1. Al-W compound Al₅W (space group P6₃22), off-stoichiometric, +0.2 at.% Al: r²SCAN + dilute-defect thermodynamics (remark: this method missed its lab check on diffusion in compounds; a lower path may exist; may depend on the cell's size) effective activation energy at 300 °C of diffusion by the W interstitial, formation plus migration (in the basal plane) 8.74 eV